- tetragonal In2SnPb (I-4m2), -1% uniaxial deformation along [010]: DFT-LDA minimum optical phonon frequency ω_min at the Γ point (imaginary modes negative) 53.77 1/cm
- rhombohedral InAl5N4As2 (R3), (0001)-plane biaxial strain: +0.8%: r2SCAN meta-GGA minimum optical phonon frequency ω_min at the Γ point (imaginary modes negative) 98.83 1/cm, average electronic part of the relative permittivity 6.346, static refractive index n(0) averaged over directions 2.519
- tetragonal RhPd2Sn (P4/mmm): HSEsol minimum optical phonon frequency ω_min at the Γ point (imaginary modes negative) 119.7 1/cm
- rhombohedral SnPS3 (R-3), -3% [11-20] uniaxial strain, lateral dimensions fixed: rVV10 minimum optical phonon frequency ω_min at the Γ point (imaginary modes negative) 44.03 1/cm
- Ba2Ag2SeTeBr2 (P4mm): HISS+SOC minimum optical phonon frequency ω_min at the Γ point (imaginary modes negative) 23.86 1/cm
- orthorhombic MgZn2Te3 (Imm2): PET-OMAD-S+D3(BJ) (machine-learned potential) minimum optical phonon frequency ω_min at the Γ point (imaginary modes negative) 46.42 1/cm
- rhombohedral Ga2Al3As5 (R3m): PET-OMat-S+D3(BJ) (machine-learned potential) minimum optical phonon frequency ω_min at the Γ point (imaginary modes negative) 46.23 1/cm, average κ_L at 300 K 33.51 W/(m·K), κ_ph(300 K) perpendicular to the c axis 38.12 W/(m·K), Tr(κ_L)/3 at 300 K with zero isotopic mass variance 33.81 W/(m·K)
- L12 NbRu3 (Pm-3m), -1% uniaxial strain along [001]: DFT (PBEsol) minimum optical phonon frequency ω_min at the Γ point (imaginary modes negative) 144.3 1/cm
- TiMnRhGe (F-43m): DFT (PBEsol) minimum optical phonon frequency ω_min at the Γ point (imaginary modes negative) 216.6 1/cm
- monoclinic ScBrI2 (Cm): BEEF-vdW minimum optical phonon frequency ω_min at the Γ point (imaginary modes negative) 27.96 1/cm
- tetragonal Hf3ZrCN2 (I4mm): DFT (PBEsol) minimum optical phonon frequency ω_min at the Γ point (imaginary modes negative) 131.4 1/cm, ρ_ab (phonon-limited, 300 K) 32.69 micro-ohm cm, phonon resistivity ρ_ph parallel to c at T = 300 K 30.36 micro-ohm cm, electron-phonon coupling constant λ 0.625, mean free path of electrons at 300 K 3.843 nm
- TiNbWN3 (Cm): DFT (PBEsol) minimum optical phonon frequency ω_min at the Γ point (imaginary modes negative) 214.8 1/cm
- half-Heusler MnCoTe, -1.5% uniaxial deformation along [111]: r2SCAN meta-GGA minimum optical phonon frequency ω_min at the Γ point (imaginary modes negative) 185.6 1/cm
- trigonal Mo2Ru3Ni (P3m1), +0.75% shear deformation between [11-20] and [1-100]: PET-OMat-S (machine-learned potential) minimum optical phonon frequency ω_min at the Γ point (imaginary modes negative) 65.99 1/cm
- orthorhombic RuPdSi2 (Pmc21): PET-OMat-S (machine-learned potential) minimum optical phonon frequency ω_min at the Γ point (imaginary modes negative) 106.7 1/cm
- cubic YCuPdIn (F-43m), with the lattice vectors of YPtPdIn: PET-OMat-S (machine-learned potential) minimum optical phonon frequency ω_min at the Γ point (imaginary modes negative) 54.13 1/cm
- tetragonal Ni2AgIn (P4/mmm): r2SCAN meta-GGA minimum optical phonon frequency ω_min at the Γ point (imaginary modes negative) 100.5 1/cm
- trigonal Cu2CrO2 (P-3m1): r2SCAN meta-GGA (remark: not the ground state) minimum optical phonon frequency ω_min at the Γ point (imaginary modes negative) 69.98 1/cm
- Heusler MnRh2Sn (Fm-3m): SevenNet-0 (machine-learned potential) minimum optical phonon frequency ω_min at the Γ point (imaginary modes negative) 90.51 1/cm
- TlCu3O2 (P2), at 20 GPa: DFT (PBEsol) minimum optical phonon frequency ω_min at the Γ point (imaginary modes negative) 15.56 1/cm
- HfW2C2 (Immm), on the lattice of TiW2C2: HSE06 hybrid DFT minimum optical phonon frequency ω_min at the Γ point (imaginary modes negative) 165.2 1/cm
- orthorhombic Sc3GeSe2 (Immm), +3% [100] uniaxial strain, lateral dimensions fixed: HSE12 minimum optical phonon frequency ω_min at the Γ point (imaginary modes negative) 110.2 1/cm
- rhombohedral elemental bismuth (R-3m), +3% uniaxial deformation along [1-100]: DFT-LDA (remark: doubtful: it relaxed to a cell whose proportions differ from the given one's by over 8%) minimum optical phonon frequency ω_min at the Γ point (imaginary modes negative) 56.83 1/cm
- tetragonal KTaAs2 (I-42d), +1.6% (001) biaxial strain, out-of-plane dimension fixed: HSE06 hybrid DFT minimum optical phonon frequency ω_min at the Γ point (imaginary modes negative) 23.19 1/cm